First-principles data

According to HSE06, a Zr dopant on a Sn site (Zr_Sn) in ζ′-SnAu5 (1 of 4 replaced) has an energy of substitution of -1.50 eV.

At the SOGGA level, an Ag dopant on a Si site (Ag_Si) in trigonal titanium disilicide (P3_212, No. 153) (1 of 18 replaced) (remark: doubtful: it includes the strain energy of another functional's geometry) shows an energy of substitution of 2.77 eV.

According to HSE12s, the orthorhombic AlCoTi(001) surface (Cmcm, No. 63) (thickness t = 10.0 Å) (remark: doubtful: it includes the strain energy of another functional's geometry) has a surface energy of 2.41 J/m².

According to r2SCAN, the (110) surface of La4Pd2Sn5 (C2/m) (4.3 Å film) has an E_vac − EF of 3.58 eV.

At the LDA level, a neutral In monovacancy (V_In) in a sheet of indium monotelluride (cell size N_atoms = 36) (remark: doubtful) shows an E_vac − EF of 5.32 eV.

At the PBEsol level, the orthorhombic CdCa2O3(001) surface (Immm, No. 71) (thickness t = 10.0 Å) shows a surface energy of 1.51 J/m².

According to r2SCAN, the monoclinic Pt5Ta(010) surface (C2/m, No. 12) (thickness t = 7.8 Å) has a surface energy of 2.42 J/m².

At the PET-OMat-S (machine-learned potential) level, AuAg2In (I-4m2) (remark: without LO-TO splitting) shows a highest-frequency Γ mode without LO–TO splitting of 135 cm-1.

At the r2SCAN level, a sheet of monoclinic VMg2Br6 (C2/m, No. 12) (2L) shows a magnetic moment per atom of 0.33 μB per atom.

According to MS0, hexagonal NaICl2 (P6_3/mmc, No. 194) (remark: doubtful: it includes the strain energy of another functional's geometry) has a formation energy per atom of -1.13 eV per atom.

According to r2SCAN+D3(BJ), AsSeCl (P21/m) has a formation energy per atom of -0.42 eV per atom.

According to LDA, a neutral O monovacancy (V_O) (next to 2 Ti) in trigonal Ti2TaSr3O9 (P-3m1, No. 164) (cell size N_atoms = 30) has a DOS near EF (about ±0.4 eV) of 0.323 states/eV per atom.

According to HSE06, Hf2FePtSb2 (I-42d) has a formation energy per atom of -0.68 eV per atom.

At the LDA level, a Sr dopant on a Mg site (Sr_Mg) in magnesium aluminate spinel (Fd-3m, No. 227) (1 of 8 replaced) shows a computed maximum gap around the Fermi energy of 4.769 eV and a computed HOMO-LUMO gap of 4.769 eV.

At the MACE-MPA-0 (machine-learned potential) level, Y2Ni7 (R-3m) shows a volume per atom of 14.2 Å3/atom.

At the HSE06 level, a C dopant on a B site (C_B) (next to 4 Ru) in tetragonal CoRu3Ca2B4 (P-4m2, No. 115) (1 of 16 replaced) shows an energy of substitution of 0.92 eV.